Relaxed structures from a DFT study of Al on Si's site next to F on O's site in SiO2 (P3221)

They can include metastable forms and reference structures, such as a clean host or a free molecule. Learned potentials proposed many of the starting structures, and made any amorphous part.

A periodic cell (AlFO95Si47, charge +1, net moment 1 μB), relaxed in HSE06:
144
Lattice="-12.4556 4.3147 0 -2.4911 -12.9442 0 7.4733 4.3147 10.9336" pbc="T T T"
Si -8.655 -6.367 0.022
Si -11.156 -2.043 0.03
Si -8.651 2.245 0.014
O -12.214 2.471 0.647
O -4.741 -10.411 0.693
O -12.23 -6.132 0.677
O -7.237 -6.109 0.746
O -2.244 -6.125 0.703
O -9.725 -1.74 0.706
O -4.748 -1.736 0.69
O -7.227 2.484 0.717
O -2.267 -11.166 1.118
O -9.732 -6.832 1.131
O -4.733 -6.842 1.125
O -7.235 -2.497 1.103
O -9.729 1.762 1.107
O -4.731 1.771 1.097
O -12.195 -2.523 1.168
O -2.264 -2.462 1.158
Si -3.694 -10.89 1.818
Si -11.17 -6.576 1.806
Si -6.152 -6.584 1.836
Si -1.181 -6.569 1.83
Si -8.658 -2.232 1.808
Si -3.705 -2.208 1.824
Si -11.162 2.034 1.793
Si -6.148 2.014 1.817
O -6.633 -7.952 2.546
O -11.645 -7.929 2.535
O -1.661 -7.945 2.523
O -9.165 -3.608 2.486
O -4.221 -3.585 2.485
O 0.802 -3.634 2.512
O -6.629 0.657 2.534
O -1.719 0.708 2.527
O -3.552 -9.73 2.935
O -11.062 -5.397 2.908
O 1.423 -1.107 2.893
O -6.009 3.171 2.937
O -6.01 -5.453 2.986
O -1.078 -5.419 2.96
O -8.517 -1.114 2.959
O -3.589 -1.084 2.973
Si -7.57 -8.673 3.632
Si -2.585 -8.654 3.626
Si -10.13 -4.277 3.581
Si -5.094 -4.295 3.627
Si -0.127 -4.307 3.644
Si -10.101 4.296 3.627
Si -7.57 -0.017 3.659
Si -2.636 0.017 3.66
O -8.539 -7.561 4.322
O -3.505 -7.509 4.331
O -11.038 -3.19 4.329
O -1.055 -3.194 4.344
O 1.41 1.075 4.341
O -6.045 -3.254 4.397
O -8.503 1.091 4.359
O -3.575 1.111 4.383
O -9.19 -5.011 4.698
O -4.081 -4.952 4.715
O -9.161 3.603 4.74
O -1.669 -9.338 4.754
O 0.814 -4.99 4.765
O -6.636 -0.715 4.774
O -1.672 -0.668 4.756
O -4.178 3.635 4.805
Si -8.839 -6.406 5.354
Si -3.556 -6.302 5.385
Si 1.318 -6.351 5.456
Si -6.163 -2.07 5.494
Si -1.166 -2.028 5.454
Si 1.288 2.231 5.456
Si -8.663 2.252 5.466
Si -3.709 2.254 5.511
F -7.348 -6.109 6.078
O -2.177 -6.055 6.145
O -9.699 -1.801 6.138
O 0.262 -1.77 6.148
O -4.734 -1.827 6.192
O -7.246 2.539 6.18
O -2.279 2.523 6.197
O 2.722 2.486 6.152
O -4.671 -6.807 6.488
O 0.28 -6.824 6.599
O -7.228 -2.53 6.615
O -2.219 -2.48 6.589
O 2.731 -2.522 6.588
O -4.776 1.809 6.634
O 0.224 1.8 6.582
O -7.255 6.118 6.582
Al -6.173 -6.724 7.326
Si -1.143 -6.552 7.295
Si -8.671 -2.279 7.286
Si -3.631 -2.211 7.299
Si 1.305 -2.247 7.284
Si -6.226 2.003 7.313
Si 3.755 2.045 7.302
Si -1.191 2.073 7.299
O -9.16 -3.673 7.939
O -6.729 0.596 7.919
O -1.672 -7.914 7.964
O 0.806 -3.607 7.986
O -1.644 0.722 8.039
O 3.316 0.672 7.997
O -4.388 4.861 7.96
O -4.042 -3.569 8.073
O -5.868 -5.345 8.286
O 3.869 -5.476 8.444
O -1.049 -5.406 8.417
O 1.429 -1.098 8.41
O -3.535 -1.042 8.398
O 3.898 3.206 8.401
O -1.063 3.26 8.381
O -6.168 3.057 8.536
Si 2.373 -8.645 9.091
Si -5.005 -4.256 9.149
Si -0.108 -4.3 9.117
Si -7.631 -0.039 9.099
Si -2.59 0.027 9.142
Si 2.374 -0.009 9.123
Si -0.111 4.342 9.09
Si -5.233 4.213 9.158
O 1.462 -7.527 9.798
O -6.045 -3.23 9.807
O -1.042 -3.207 9.839
O 3.924 -3.226 9.811
O 1.456 1.119 9.816
O -1.055 5.457 9.777
O -3.537 1.114 9.854
O -6.149 5.345 9.853
O 0.828 -5.007 10.223
O -6.675 -0.713 10.213
O 3.305 -0.705 10.237
O 0.813 3.643 10.207
O 5.817 3.587 10.179
O -4.152 -4.993 10.286
O -1.666 -0.69 10.251
O -4.228 3.614 10.269
Si 1.315 -6.374 10.917
Si -6.193 -2.066 10.93
Si 3.804 -2.071 10.93
Si 6.259 2.23 10.931
Si 1.307 2.285 10.92

A periodic cell (AlFO95Si47), relaxed in HSE06:
144
Lattice="-12.4556 4.3147 0 -2.4911 -12.9442 0 7.4733 4.3147 10.9336" pbc="T T T"
Si -6.165 -10.697 0.002
Si -8.657 -6.372 0.021
Si -13.651 -6.339 0.027
Si -8.668 2.277 0.001
O -4.746 -10.429 0.711
O -12.23 -6.067 0.737
O -7.241 -6.109 0.744
O -2.247 -6.129 0.701
O -9.713 -1.765 0.683
O -4.75 -1.74 0.682
O -12.233 2.48 0.695
O -7.237 2.49 0.711
O -2.257 -11.15 1.138
O -9.736 -6.825 1.132
O -4.742 -6.835 1.109
O -12.187 -2.523 1.114
O -7.23 -2.507 1.101
O -2.274 -2.503 1.123
O -9.733 1.776 1.106
O -4.741 1.784 1.12
Si -3.684 -10.886 1.836
Si -11.162 -6.562 1.831
Si -6.152 -6.578 1.837
Si -1.164 -6.594 1.804
Si -8.655 -2.237 1.8
Si -3.702 -2.229 1.808
Si -11.158 2.036 1.81
Si -6.166 2.04 1.823
O -6.633 -7.951 2.536
O -1.605 -7.993 2.469
O -11.644 -7.924 2.54
O -9.157 -3.604 2.499
O -4.224 -3.592 2.483
O 0.823 -3.637 2.534
O -6.636 0.685 2.551
O -1.694 0.71 2.557
O -3.544 -9.718 2.937
O -1.04 -5.448 2.936
O -8.521 -1.101 2.935
O -3.569 -1.091 2.942
O 1.435 -1.11 2.917
O -6.037 3.212 2.929
O -11.017 -5.415 2.96
O -6.015 -5.445 2.978
Si -7.563 -8.662 3.636
Si -2.563 -8.627 3.601
Si -10.091 -4.282 3.617
Si -5.076 -4.312 3.644
Si -0.118 -4.332 3.644
Si -10.091 4.301 3.638
Si -7.579 -0.013 3.658
Si -2.627 -0.003 3.663
O -3.446 -7.459 4.243
O -1.059 -3.228 4.343
O -8.492 -7.541 4.358
O -6.037 -3.252 4.39
O -11.007 -3.198 4.361
O -8.517 1.085 4.368
O -3.575 1.075 4.393
O 1.422 1.076 4.359
O -1.65 -9.328 4.734
O -9.133 -4.993 4.726
O -4.074 -4.965 4.717
O -9.145 3.607 4.747
O 0.817 -5.006 4.775
O -6.652 -0.724 4.767
O -1.686 -0.713 4.763
O -4.169 3.595 4.769
Si -8.764 -6.381 5.402
Si -3.603 -6.351 5.41
Si 1.321 -6.357 5.484
Si -6.164 -2.078 5.49
Si -1.197 -2.077 5.465
Si -8.666 2.25 5.472
Si -3.702 2.237 5.504
Si 1.299 2.253 5.454
F -7.316 -6.071 6.128
O -2.17 -6.086 6.114
O -9.702 -1.78 6.171
O -4.743 -1.808 6.192
O 0.226 -1.804 6.172
O -7.25 2.523 6.191
O -2.272 2.496 6.19
O 2.733 2.504 6.153
O -4.667 -6.867 6.463
O 0.283 -6.834 6.621
O -7.235 -2.533 6.609
O -2.256 -2.543 6.586
O 2.714 -2.518 6.584
O -4.774 1.801 6.626
O 0.237 1.824 6.584
O -7.241 6.133 6.585
Si -1.165 -6.557 7.277
Si -8.663 -2.274 7.304
Si -3.67 -2.269 7.308
Si 1.294 -2.253 7.293
Si -6.213 2.01 7.321
Si -1.186 2.07 7.298
Si 3.77 2.055 7.297
Al -6.047 -6.682 7.408
O -6.708 0.606 7.941
O -4.351 4.856 7.904
O 3.284 -7.971 7.959
O -1.673 -7.918 7.975
O -4.15 -3.614 8.039
O 0.82 -3.612 8.012
O -1.627 0.701 8.021
O 3.318 0.678 7.985
O -1.054 -5.407 8.405
O -3.515 -1.089 8.398
O 1.429 -1.089 8.404
O -1.068 3.245 8.395
O 3.903 3.204 8.41
O 3.901 -5.474 8.464
O -6.046 -5.394 8.504
O -6.146 3.076 8.527
Si 2.373 -8.646 9.108
Si -0.114 -4.315 9.122
Si -7.616 -0.023 9.119
Si -2.581 0.003 9.117
Si 2.376 0.002 9.113
Si -5.181 4.24 9.11
Si -0.128 4.35 9.093
Si -5.105 -4.296 9.156
O 1.449 -7.54 9.822
O -6.021 -3.155 9.835
O -1.044 -3.219 9.846
O 3.913 -3.204 9.793
O -3.523 1.106 9.813
O 1.454 1.13 9.801
O -6.1 5.357 9.835
O -1.067 5.468 9.778
O 0.821 -5.022 10.23
O -1.658 -0.695 10.242
O 3.305 -0.69 10.233
O -4.187 3.619 10.229
O 0.794 3.649 10.217
O 5.806 3.591 10.203
O -4.15 -4.953 10.295
O -6.679 -0.659 10.266
Si 3.801 -2.059 10.925
Si 6.271 2.225 10.923
Si -3.667 2.269 10.92
Si 1.302 2.288 10.915

A periodic cell (AlFO95Si47, charge -2), relaxed in HSE06:
144
Lattice="-12.4556 4.3147 0 -2.4911 -12.9442 0 7.4733 4.3147 10.9336" pbc="T T T"
Si -6.116 -2.036 0.027
Si -8.651 2.25 0.023
Si -6.12 -10.666 0.065
Si -8.698 -6.479 0.08
O -12.227 -6.135 0.701
O -2.262 -6.038 0.689
O -9.7 -1.792 0.7
O -4.685 -1.833 0.722
O -12.172 2.48 0.67
O -7.225 2.544 0.707
O -4.744 -10.287 0.774
O -7.276 -6.218 0.784
O -2.309 -11.182 1.015
O -4.758 -6.868 1.088
O -7.204 -2.494 1.128
O -2.198 -2.54 1.123
O -12.215 -2.428 1.103
O -9.774 -6.969 1.175
O -9.698 1.789 1.161
O -4.737 1.833 1.157
Si -11.193 -6.592 1.847
Si -1.218 -6.609 1.809
Si -8.636 -2.238 1.82
Si -3.603 -2.235 1.849
Si -11.145 2.03 1.83
Si -6.16 2.115 1.845
Si -3.593 -10.639 1.935
Si -6.139 -6.602 1.873
O -1.685 -7.992 2.377
O 0.813 -3.654 2.514
O -9.12 -3.596 2.535
O -11.732 -7.907 2.594
O -4.089 -3.573 2.598
O -6.659 0.763 2.568
O -1.657 0.881 2.583
O -6.595 -7.921 2.671
O -10.992 -5.397 2.912
O -5.986 -5.362 2.893
O -1.077 -5.44 2.94
O -8.503 -1.073 2.926
O -3.451 -1.031 2.889
O -6.064 3.311 2.911
O 1.41 -1.14 2.957
Al -2.823 -8.802 3.461
Si -10.095 -4.275 3.629
Si -0.151 -4.331 3.626
Si -2.571 0.106 3.648
Si -7.646 -8.571 3.723
Si -5.068 -4.284 3.663
Si -7.581 0.025 3.662
Si -10.145 4.29 3.698
O -3.682 -7.433 4.158
O -8.62 -7.396 4.272
O -11.044 -3.159 4.293
O -6.048 -3.181 4.323
O -1.069 -3.198 4.312
F -2.315 3.002 4.343
O -8.556 1.075 4.391
O -3.607 1.011 4.459
O 1.36 0.997 4.465
O -1.604 -0.66 4.712
O -1.836 -9.43 4.76
O -4.2 -4.952 4.834
O 0.778 -4.985 4.779
O -9.194 -4.916 4.803
O -6.651 -0.683 4.768
O -9.162 3.587 4.766
O -4.48 3.683 4.984
Si -3.73 -6.424 5.36
Si -1.183 -2.028 5.42
Si -3.531 2.376 5.399
Si 1.259 -6.364 5.452
Si -8.716 -6.311 5.457
Si -6.186 -2.054 5.467
Si -8.667 2.246 5.499
Si 1.185 2.239 5.499
O -2.311 -6.194 6.129
O -7.286 -6.082 6.157
O -9.78 -1.796 6.179
O -4.785 -1.829 6.218
O 0.239 -1.819 6.151
O -7.253 2.529 6.184
O 2.636 2.513 6.2
O -4.787 -6.864 6.519
O -7.288 -2.526 6.547
O -2.262 -2.48 6.534
O -4.729 1.765 6.485
O 0.198 -6.863 6.555
O 2.717 -2.526 6.618
O -2.425 2.487 6.615
O -7.296 6.162 6.567
O 0.181 1.733 6.667
Si -6.182 -6.563 7.237
Si -1.239 -6.601 7.244
Si -6.094 2.036 7.213
Si -3.665 -2.264 7.289
Si -8.691 -2.242 7.284
Si 1.285 -2.246 7.296
Si 3.736 2.092 7.286
Si -1.19 1.994 7.464
O -6.64 0.687 7.941
O -1.675 -7.943 8.025
O 3.289 -7.911 8.012
O -4.084 -3.647 8.003
O 0.79 -3.593 8.026
O 3.316 0.719 8.022
O -4.189 5.05 7.978
O -1.537 0.585 8.182
O -6.015 -5.393 8.343
O -1.082 -5.41 8.333
O 3.927 -5.389 8.379
O -3.523 -1.13 8.425
O 1.41 -1.064 8.387
O -5.995 3.172 8.375
O 3.893 3.256 8.401
O -0.942 3.109 8.612
Si 2.385 -8.639 9.133
Si -5.073 -4.322 9.085
Si -0.144 -4.35 9.102
Si -7.554 0.015 9.076
Si 2.361 0.016 9.113
Si -5.07 4.276 9.074
Si -2.592 -0.066 9.196
Si -0.053 4.302 9.186
O -5.995 -3.204 9.77
O 3.969 -3.204 9.805
O 1.442 1.133 9.828
O -6.022 5.328 9.84
O 1.507 -7.562 9.934
O -1.088 -3.282 9.857
O -3.533 1.052 9.866
O -1.025 5.391 9.868
O -4.07 3.609 10.149
O 0.797 -5.068 10.187
O -4.185 -5.044 10.225
O -6.608 -0.699 10.164
O 3.264 -0.71 10.228
O 5.846 3.539 10.163
O 0.94 3.692 10.308
O -1.745 -0.793 10.362
Si -6.183 -2.066 10.912
Si 3.803 -2.06 10.932
Si 6.325 2.203 10.916
Si -3.657 2.262 10.926

A periodic cell (AlFO95Si47, charge +1, net moment 1 μB), relaxed in DD-r2SCAN (41.7% exact exchange):
144
Lattice="-12.2604 4.2471 0 -2.4521 -12.7414 0 7.3562 4.2471 10.7833" pbc="T T T"
Si -3.597 -6.255 0
Si -13.418 -6.231 0.005
Si -8.507 -6.24 0.023
Si -10.968 -1.993 0.021
O -4.615 -10.267 0.65
O -9.524 -1.72 0.648
O -4.626 -1.715 0.643
O -11.99 2.439 0.616
O -11.98 -5.991 0.659
O -7.073 -6.004 0.692
O -2.161 -6.019 0.664
O -7.073 2.446 0.657
O -2.165 -10.977 1.148
O -7.073 -2.463 1.124
O -2.186 -2.476 1.139
O -9.537 1.732 1.111
O -4.613 1.737 1.117
O -9.526 -6.72 1.162
O -4.608 -6.729 1.155
O -11.954 -2.477 1.189
Si -3.609 -10.752 1.792
Si -10.974 -6.49 1.794
Si -6.045 -6.502 1.807
Si -1.145 -6.492 1.806
Si -8.51 -2.223 1.778
Si -3.621 -2.213 1.783
Si -10.975 1.976 1.764
Si -6.048 1.958 1.781
O -1.65 -7.869 2.445
O -9.04 -3.596 2.411
O -4.169 -3.579 2.416
O 0.764 -3.626 2.435
O -6.553 -7.867 2.468
O -11.486 -7.847 2.458
O -6.557 0.603 2.451
O -1.686 0.643 2.462
O -3.525 -9.623 2.932
O -10.889 -5.368 2.941
O -3.528 -1.121 2.948
O 1.384 -1.142 2.897
O -5.946 3.079 2.925
O -5.948 -5.406 2.983
O -1.086 -5.389 2.973
O -8.416 -1.14 2.95
Si -9.973 -4.215 3.544
Si -7.479 -8.545 3.575
Si -2.559 -8.535 3.567
Si -5.055 -4.22 3.569
Si -0.145 -4.245 3.595
Si -7.486 -0.015 3.6
Si -2.605 0.005 3.607
Si -9.965 4.226 3.576
O -8.427 -7.413 4.228
O -3.468 -7.37 4.238
O -10.863 -3.103 4.249
O 1.362 1.092 4.246
O -5.98 -3.15 4.295
O -1.066 -3.121 4.256
O -8.404 1.117 4.251
O -3.533 1.121 4.279
O -1.657 -9.155 4.724
O -9.023 -4.886 4.675
O 0.79 -4.873 4.734
O -4.069 -4.843 4.696
O -6.561 -0.652 4.741
O -1.668 -0.632 4.735
O -9.034 3.593 4.716
O -4.125 3.609 4.757
Si -8.671 -6.286 5.287
Si -3.436 -6.167 5.252
Si 1.321 -6.226 5.389
Si -6.054 -2.002 5.419
Si -1.145 -1.99 5.39
Si -8.516 2.238 5.387
Si -3.636 2.232 5.427
Si 1.286 2.211 5.383
F -7.163 -6.038 5.959
O -9.505 -1.755 6.048
O 0.294 -1.754 6.04
O 2.732 2.44 6.03
O -2.119 -5.941 6.068
O -4.612 -1.779 6.063
O -7.086 2.49 6.056
O -2.196 2.49 6.071
O -4.537 -6.774 6.43
O 0.309 -6.721 6.531
O -2.151 -2.466 6.539
O 2.731 -2.487 6.529
O 0.267 1.769 6.531
O -7.081 6.031 6.531
O -7.07 -2.486 6.557
O -4.657 1.766 6.566
Si -1.104 -6.476 7.216
Si -8.514 -2.258 7.202
Si -3.581 -2.226 7.205
Si 1.299 -2.238 7.188
Si -6.113 1.946 7.208
Si -1.163 2.012 7.198
Si 3.719 1.993 7.202
Al -6.125 -6.609 7.306
O -1.672 -7.837 7.817
O -9.032 -3.648 7.804
O -6.638 0.551 7.785
O -4.3 4.68 7.775
O -4.055 -3.59 7.883
O 0.781 -3.597 7.851
O 3.255 0.622 7.856
O -1.658 0.661 7.88
O -5.886 -5.33 8.316
O -3.507 -1.098 8.333
O 1.39 -1.119 8.331
O 3.814 3.125 8.318
O -1.072 3.162 8.308
O -1.04 -5.37 8.358
O 3.803 -5.426 8.382
O -6.094 2.974 8.439
Si 2.308 -8.502 8.969
Si -5.005 -4.21 9.014
Si -0.123 -4.23 9.008
Si -7.527 -0.027 8.989
Si -2.586 0.013 9.012
Si 2.315 -0.004 8.998
Si -5.156 4.139 9.005
Si -0.141 4.274 8.971
O 1.404 -7.358 9.616
O -5.953 -3.09 9.641
O 3.834 -3.125 9.64
O 1.407 1.147 9.635
O -6.032 5.329 9.628
O -1.067 5.423 9.589
O -1.05 -3.114 9.67
O -3.516 1.128 9.675
O 0.803 -4.877 10.14
O -6.585 -0.623 10.138
O -1.661 -0.632 10.147
O 3.232 -0.643 10.142
O 0.774 3.633 10.112
O 5.684 3.58 10.094
O -4.104 -4.85 10.175
O -4.184 3.593 10.155
Si 1.309 -6.253 10.771
Si 6.18 2.214 10.762
Si 1.299 2.271 10.769
Si -1.157 6.5 10.78

A periodic cell (AlFO95Si47), relaxed in DD-r2SCAN (41.7% exact exchange):
144
Lattice="-12.2604 4.2471 0 -2.4521 -12.7414 0 7.3562 4.2471 10.7833" pbc="T T T"
Si -6.055 -10.503 0
Si -13.421 -6.213 0.024
Si -8.507 -6.244 0.018
O -9.52 -1.735 0.635
O -4.628 -1.715 0.635
O -11.994 2.442 0.645
O -4.625 -10.26 0.664
O -11.987 -5.966 0.687
O -7.078 -6.004 0.692
O -2.164 -6.031 0.653
O -7.077 2.46 0.652
O -4.619 -6.728 1.131
O -11.951 -2.493 1.137
O -7.073 -2.461 1.122
O -2.189 -2.468 1.14
O -9.532 1.752 1.126
O -4.622 1.755 1.138
O -2.173 -10.967 1.158
O -9.533 -6.719 1.153
Si -3.613 -10.733 1.81
Si -10.971 -6.481 1.804
Si -6.043 -6.495 1.81
Si -1.133 -6.514 1.78
Si -8.51 -2.222 1.774
Si -3.627 -2.219 1.779
Si -10.969 1.984 1.783
Si -6.06 1.987 1.789
O -1.606 -7.906 2.405
O -9.034 -3.588 2.427
O -4.172 -3.582 2.409
O -6.555 -7.865 2.459
O -11.482 -7.842 2.462
O 0.791 -3.62 2.462
O -6.563 0.632 2.465
O -1.686 0.657 2.48
O -3.517 -9.602 2.936
O -1.047 -5.4 2.929
O -8.421 -1.122 2.932
O -3.536 -1.117 2.935
O 1.385 -1.129 2.913
O -5.97 3.12 2.922
O -10.863 -5.372 2.959
O -5.944 -5.398 2.974
Si -7.475 -8.526 3.582
Si -2.555 -8.487 3.556
Si -0.141 -4.263 3.594
Si -9.953 -4.216 3.569
Si -5.021 -4.241 3.59
Si -7.491 -0.008 3.601
Si -2.611 -0.002 3.609
Si -9.961 4.239 3.585
O -3.424 -7.298 4.149
O -1.069 -3.138 4.246
O -8.389 -7.384 4.256
O -5.966 -3.152 4.282
O -10.858 -3.11 4.266
O -8.411 1.117 4.262
O -3.545 1.102 4.288
O 1.375 1.11 4.254
O -1.654 -9.133 4.713
O -9.003 -4.872 4.7
O 0.783 -4.885 4.745
O -4.039 -4.844 4.694
O -6.572 -0.662 4.734
O -1.683 -0.659 4.734
O -9.028 3.6 4.72
O -4.127 3.583 4.736
Si -8.613 -6.261 5.333
Si -3.532 -6.225 5.337
Si 1.313 -6.235 5.409
Si -6.055 -2.015 5.408
Si -1.167 -2.021 5.389
Si -8.518 2.243 5.394
Si -3.632 2.227 5.424
Si 1.29 2.246 5.379
F -7.154 -5.99 6.01
O -2.086 -5.984 5.989
O 0.268 -1.772 6.048
O 2.735 2.471 6.032
O -4.622 -1.769 6.064
O -9.505 -1.747 6.05
O -7.09 2.489 6.066
O -2.19 2.46 6.062
O -4.538 -6.759 6.42
O -7.075 -2.493 6.547
O -2.175 -2.504 6.533
O 2.719 -2.478 6.528
O 0.28 1.788 6.529
O -7.083 6.037 6.531
O 0.323 -6.727 6.565
O -4.654 1.767 6.566
Si -1.135 -6.474 7.175
Si -8.512 -2.257 7.201
Si -3.605 -2.256 7.204
Si 1.286 -2.24 7.19
Si -6.102 1.962 7.215
Si -1.156 2.012 7.194
Si 3.724 2.004 7.196
Al -5.945 -6.605 7.308
O 3.215 -7.881 7.813
O -1.672 -7.832 7.824
O -6.623 0.566 7.799
O 3.24 0.631 7.839
O -4.288 4.733 7.769
O -4.121 -3.601 7.878
O 0.785 -3.599 7.859
O -1.632 0.645 7.866
O -1.065 -5.361 8.324
O -3.491 -1.118 8.325
O 1.381 -1.113 8.325
O -1.074 3.15 8.316
O 3.819 3.12 8.329
O 3.821 -5.421 8.377
O -5.996 -5.343 8.418
O -6.073 3 8.432
Si 2.311 -8.505 8.98
Si -5.062 -4.23 9.022
Si -0.14 -4.245 8.994
Si -7.52 -0.019 8.991
Si -2.572 0.003 8.99
Si 2.311 0.002 8.987
Si -5.127 4.175 8.983
Si -0.151 4.28 8.964
O 1.401 -7.376 9.645
O 3.826 -3.118 9.624
O -3.498 1.131 9.636
O 1.402 1.147 9.632
O -1.078 5.414 9.608
O -5.953 -3.065 9.663
O -1.052 -3.12 9.667
O -6.031 5.32 9.651
O 0.784 -4.896 10.126
O -1.657 -0.636 10.139
O 3.235 -0.639 10.125
O -4.158 3.602 10.131
O 0.767 3.634 10.107
O 5.693 3.583 10.101
O -4.112 -4.841 10.172
O -6.589 -0.605 10.154
Si 3.756 -2.004 10.773
Si 6.187 2.215 10.768
Si -3.603 2.254 10.77
Si 1.294 2.276 10.763
Si -1.164 6.512 10.777

A periodic cell (AlFO95Si47, charge -2), relaxed in DD-r2SCAN (41.7% exact exchange):
144
Lattice="-12.2604 4.2471 0 -2.4521 -12.7414 0 7.3562 4.2471 10.7833" pbc="T T T"
Si -6.022 -10.469 0.049
Si -6.004 -1.975 0.024
Si -8.501 2.239 0.011
Si -8.556 -6.346 0.062
O -11.991 -6.046 0.646
O -9.507 -1.758 0.648
O -11.935 2.454 0.618
O -7.062 2.502 0.646
O -4.62 -10.129 0.692
O -7.122 -6.11 0.716
O -2.179 -5.962 0.651
O -4.561 -1.79 0.67
O -2.227 -11.038 1.007
O -4.647 -6.756 1.093
O -2.111 -2.493 1.145
O -11.975 -2.398 1.136
O -7.046 -2.44 1.148
O -9.576 -6.862 1.18
O -9.5 1.775 1.174
O -4.613 1.807 1.178
Si -11.005 -6.513 1.813
Si -6.039 -6.514 1.835
Si -1.182 -6.528 1.798
Si -8.492 -2.219 1.791
Si -3.531 -2.217 1.821
Si -10.957 1.989 1.798
Si -6.052 2.058 1.812
Si -3.52 -10.49 1.88
O -1.655 -7.901 2.35
O -11.477 0.622 2.438
O -11.56 -7.831 2.513
O -8.998 -3.578 2.458
O -4.046 -3.559 2.512
O -6.579 0.705 2.483
O -1.666 0.852 2.508
O -6.532 -7.834 2.583
O -1.086 -5.372 2.928
O -10.848 -5.348 2.899
O -5.93 -5.308 2.881
O 1.359 -1.152 2.949
O -8.408 -1.089 2.921
O -3.423 -1.052 2.893
O -6.009 3.214 2.907
Al -2.829 -8.664 3.416
Si -9.965 -4.206 3.571
Si -5.02 -4.211 3.602
Si -0.171 -4.249 3.57
Si -7.498 0.033 3.605
Si -2.563 0.117 3.595
Si -10.016 4.234 3.643
Si -7.564 -8.434 3.663
O -3.661 -7.258 4.043
O -8.518 -7.245 4.174
O -10.896 -3.069 4.192
O -5.977 -3.078 4.211
O -1.067 -3.091 4.214
F -2.314 3.029 4.209
O -8.453 1.117 4.278
O 1.308 1.051 4.339
O -3.587 1.052 4.36
O 0.745 -4.861 4.739
O -6.583 -0.621 4.74
O -1.6 -0.589 4.684
O -1.889 -9.234 4.766
O -9.075 -4.8 4.761
O -4.167 -4.83 4.796
O -9.058 3.588 4.751
O -4.431 3.675 4.939
Si -3.665 -6.296 5.269
Si -1.145 -1.957 5.344
Si -3.469 2.386 5.314
Si -8.574 -6.191 5.374
Si 1.249 -6.238 5.368
Si -6.079 -1.992 5.382
Si -8.524 2.242 5.419
Si 1.167 2.236 5.425
O -2.235 -6.086 5.991
O -7.132 -5.988 6.027
O -9.582 -1.761 6.048
O 0.289 -1.77 6.028
O -4.662 -1.788 6.079
O -7.094 2.493 6.05
O 2.637 2.495 6.059
O -4.669 -6.767 6.446
O -4.594 1.774 6.45
O -2.296 2.472 6.442
O 0.233 -6.751 6.491
O -7.126 -2.494 6.484
O -2.174 -2.427 6.48
O -7.144 6.064 6.504
O 2.721 -2.488 6.562
O 0.25 1.682 6.626
Si -6.075 -6.491 7.125
Si -1.217 -6.519 7.131
Si -5.988 1.996 7.114
Si -8.542 -2.228 7.173
Si -3.596 -2.247 7.178
Si 1.278 -2.232 7.194
Si 3.681 2.043 7.172
Si -1.147 1.935 7.356
O -4.039 -3.638 7.831
O -6.549 0.642 7.788
O -4.145 4.92 7.822
O -1.684 -7.862 7.862
O 3.212 -7.826 7.856
O 0.748 -3.583 7.859
O 3.223 0.671 7.857
O -1.56 0.531 8.014
O -1.101 -5.367 8.249
O -5.942 -5.358 8.255
O 3.847 -5.339 8.287
O -3.511 -1.157 8.346
O 1.366 -1.098 8.321
O -5.945 3.095 8.299
O 3.803 3.165 8.315
O -0.948 3.011 8.534
Si -5.012 -4.259 8.94
Si -7.457 0.018 8.941
Si -5.028 4.218 8.947
Si 2.311 -8.495 8.999
Si -0.18 -4.275 8.965
Si 2.3 0.016 8.987
Si -2.596 -0.062 9.063
Si -0.08 4.231 9.051
O -5.916 -3.111 9.568
O 3.885 -3.112 9.622
O 1.432 -7.388 9.73
O -1.108 -3.172 9.659
O -3.513 1.086 9.684
O 1.4 1.15 9.665
O -5.959 5.312 9.652
O -1.04 5.338 9.69
O -4.132 -4.921 10.105
O 0.742 -4.929 10.089
O 3.214 -0.65 10.115
O -6.525 -0.647 10.054
O 5.717 3.547 10.072
O -4.052 3.601 10.056
O 0.911 3.677 10.186
O -1.753 -0.727 10.252
Si -6.07 -2.019 10.741
Si 3.76 -2.006 10.775
Si 6.237 2.209 10.762
Si -3.596 2.253 10.777
